Simulation summary

Bi₂CaF₁₀Sr [C2]
functional: HSE06 hybrid DFT
remark: doubtful: it includes the strain energy of another functional's geometry
SrBiF₅–CaBiF₅ mixing energy (C2/c endmembers as reference): 2.232 meV atom⁻¹